{"formula": "bimolecular gas-phase exchange Pt(CH2CHCH2)2 + Si2H6 → PtH(CH2CHCH2) + CH2CHCH2SiH2SiH3", "xc": "ωB97X-D3(BJ)", "Pt-H distance (new bond in the first product) [Å]": 1.61, "Pt-H Mayer bond order (new bond in the first product)": 0.93, "Hirshfeld charge on the Pt in the first product [e]": 0.15, "Si-C distance (new bond in the second product) [Å]": 1.89, "Si-C Mayer bond order (new bond in the second product)": 1.04, "Hirshfeld charge on the Si at the reaction site in the second product [e]": 0.23}
{"formula": "the gas-phase ligand exchange PtHCl(CO)2 + BH3 → PtH2(CO)2 + BH2Cl", "xc": "ωB97X-D3(BJ)", "Pt-H distance (new bond in the first product) [Å]": 1.60, "Pt-H Mayer bond order (new bond in the first product)": 0.85, "Hirshfeld charge on the Pt in the first product [e]": 0.11}
{"formula": "gas-phase ligand exchange PtH2(CH3)Cp + SiH4 → PtH3Cp + SiH3CH3", "xc": "ωB97X-D3(BJ)", "Pt-H distance (new bond in the first product) [Å]": 1.55, "Pt-H Mayer bond order (new bond in the first product)": 0.88, "Hirshfeld charge on the Pt in the first product [e]": 0.25, "Si-C distance (new bond in the second product) [Å]": 1.87, "Si-C Mayer bond order (new bond in the second product)": 1.10, "Hirshfeld charge on the Si in the second product [e]": 0.31}